| crystal | symmetry | system | method | remark | result |
|---|---|---|---|---|---|
| pristine amorphous Al2O3 | - | etch step *OH + *OH → *O + H2O(g) (H2O forming from OH and a neighbouring OH; once the site has reacted with 2 HF), at a site with one O that starts bonded to H at 0.97, Al at 1.86 and Al at 1.87 Å, whose 0.97 Å bond breaks, 1.11 nm² cell | r²SCAN+rVV10 | one patch of a glass that a learned potential made | change in the cell's outward dipole (at the transition state, from the surface before the step) 0.30 e Å; highest occupied level of the slab (after the step, with any gaseous product gone, relative to vacuum) -7.47 eV; lowest unoccupied level of the slab (after the step, with any gaseous product gone, relative to vacuum) -3.11 eV; change in the cell's outward dipole (after the step, with any gaseous product gone, from the surface before the step) -0.22 e Å |
| alpha-GeTe | R3m | O on Te's site | HSE | spin-orbit coupling matters here, and is left out; a charge may not be stable; this method missed its lab check | transition level above valence band (-3/-4) 0.65 eV; transition level below conduction band (-3/-4) 0.07 eV |
| α-cristobalite SiO2(101) with 4.9 single silanols per nm² | - | reaction Zr-O-H* + InMe3 → Zr-O-InMe2* + CH4 (next cycle's ligand exchange; following O-H* + ZrCl4 → O-ZrCl3* + HCl and then O-ZrCl3* + H2O → O-ZrCl2(OH)* + HCl and then O-ZrCl2(OH)* + H2O → O-ZrCl(OH)2* + HCl and then O-ZrCl(OH)2* + H2O → O-Zr(OH)3* + HCl; the grafted Zr is bonded to one O and one OH of the surface), 1.63 nm² cell | rev-vdW-DF2//r²SCAN+rVV10 | r2SCAN+rVV10 missed its lab check on barriers; other bonds change too | reverse barrier (from the adsorbed products) 1.48 eV |
| antipolar orthorhombic (Pbca) ZrO2 with N on 3.12% of the anion sites and compensating vacancies on 1.56% of the O sites | - | clamped to the polar phase's (001) plane at +2% biaxial strain, in its own lowest orientation, Zr32O61N2 cell | HSE06 on r²SCAN+rVV10 geometries | not checked against measurements | highest filled level relative to the polar Pca21 film's (aligned at the anions) -0.09 eV; lowest empty level relative to the polar Pca21 film's (aligned at the anions) -0.01 eV |
| HfS2 (P-3m1) with P on 5.56% of the S sites (1.7×10²¹ cm⁻³) | - | bulk layered host at its undoped r2SCAN+rVV10 lattice constants, regularly spaced neutral dopants, without spin-orbit effects | TASK on r²SCAN+rVV10 geometries | not checked against measurements | share of the conduction band edge on P 1.6 %; spin splitting of the conduction band edge (minority minus majority) 0.016 eV |
| the reaction CCHCHCC* → CHCHC* + C2* on Sc/Si-terminated ScSi(010) (axes c < a < b) | - | - | optB88-vdW//rev-vdW-DF2 | the same calculation in rev-vdW-DF2 missed its lab check | activation barrier from the adsorbed reactant 0.95 eV |
| α-In2Se3-type monolayer of Al2SeTe2 (Se-Al-Te-Al-Te from the bottom) | - | reversed state with the fourfold cation uppermost, in-plane lattice held at the polar value, polar state having the fourfold cation beneath | LDA | not checked against measurements | electrostatic potential step (vacuum above minus below) 1.632 V |
| C on Si's site near the interface of SiO2 on Si(001) (model 3) | - | at a depth of 1.4 Å in amorphous SiO2 from interface 2, 4-fold coordinated by O | r²SCAN | one site in one model; one charge is only metastable; the same calculation in HSE06 missed its lab check | transition level above valence band of Si (0/-1) 2.01 eV |